Computed values

Ru deposition on an Ru(0001) substrate by thermal ALD with sequential exposures to Ru(1,3-C6H8)(CO)₃ and (CH₃)₃CNH₂, doses: 10 Pa for 2 s then 100 Pa for 10 s, with 5 s purges, chd: 1,3-cyclohexadiene by a mean-field microkinetic model on optB88-vdW//rev-vdW-DF2 (worse than guessing on published processes) (remark: this model missed its lab check; the model has no sink for the precursor's carbon, so any that stays limits growth; unlimited, CVD-like growth from an endless supply of gas, with solid C favoured; not yet steady) → net Ru atom uptake per ALD cycle at 200 °C 2.1 atoms/nm²